We ran OFR2 on monoclinic La3NPBi in No. 11 and found that its near-Fermi-level density of states (DOS, window half-width ≈ 0.4 eV) is 0.129 states/eV per atom.